DFT results

At the r2SCAN ΔSCF level, a Ga atom (with a share of the trapped electrons; neighbours O at 1.91, 1.92 and 1.92 Å; nearest metal Zn at 2.51 Å; 1.6 Å from the defect) at an O vacancy (charge 0; the missing O was bonded to 1 Ga and 3 Zn; nearest metals Ga at 1.6 Å, Zn at 1.7 Å, Zn at 2.5 Å, Zn at 2.6 Å and Zn at 3.7 Å) in amorphous InGaZnO4 of low density (5.24 g/cm³) (remark: not checked against measurements; a learned potential made the glass) shows a ΔBE(Ga 2p) relative to the Ga mean in the defect-free film of -0.45 eV.